Calculated properties

## Ag2CuMg4 (space group R-3m), Ca substitutional on Mg (11-fold site), 1 in 16
r2SCAN+rVV10 results
N(E) within ~0.4 eV of EF: 0.320 states/eV per atom

## CoCrTi2 (space group Fm-3m), neutral Ti-on-Co antisite defect, 32-atom cell
BEEF-vdW results
remark: doubtful: the average over energy may be far from the value at the Fermi level itself, and can even change the other way
N(E) within ~0.4 eV of EF: 1.079 states/eV per atom

## CsCl-type AlNi, Mg substitutional on Ni, 1 in 16
BEEF-vdW results
N(E) within ~0.4 eV of EF: 0.421 states/eV per atom

## MoN3Ta2 (space group P-6m2), P substitutional on N (next to 6 Ta), 1 in 12
HISS results
N(E) within ~0.4 eV of EF: 0.222 states/eV per atom